| Crystal | Symmetry | Theory | CIE 1976 lightness | a* | CIELAB b* | C* |
|---|---|---|---|---|---|---|
| CeTe | Pm-3m | r²SCAN+rVV10 | 60 | -3 | -5 | 6 |
| Ca₂IrC | P4/mmm, no. 123 | r²SCAN | 67 | 0.00 | 7 | 7 |
| La6ZnSi2 | Immm | r²SCAN | 81 | -2 | 4 | 5 |
| SrWNiP₂ | I-4m2, no. 119 | r²SCAN | 72 | -2 | 5 | 6 |
| Sr2GaGeAs | P21/m | r²SCAN+rVV10 | 68 | -2 | -1 | 2 |
| Pd₃Pt₂Ag | P4/mmm, no. 123 | r²SCAN | 87 | 0.00 | 4 | 4 |
| La₂SbS | P-3m1, no. 164 | r²SCAN+rVV10 | 62 | -2 | -3 | 3 |
| LaCu₂Al | P6₃/mmc, no. 194 | r²SCAN | 81 | -1 | 9 | 10 |
| NiSc₂N₂ | I4/mmm, no. 139 | r²SCAN | 60 | -4 | 5 | 7 |
| SrMgAl | C2/m | r²SCAN | 82 | 1 | -1 | 2 |
| Pd₈AuSb₂ | C2/m, no. 12 | r²SCAN | 80 | 1 | 3 | 3 |
| Ga₂GeBi | I-42d, no. 122 | r²SCAN+rVV10 | 63 | 4 | -1 | 4 |